Calculated properties

We ran PBEsol on randomly placed Re atoms on Cu sites in CuAl2 in I4/mcm (2.9 per 100 lattice sites, or 9% of the Cu sites) and found that its calculated density is 4.84 g/cm³ and its relative volume difference from the pristine crystal with the same number of sites (uncertain by 0.5 percentage points or more) is 1.1 %.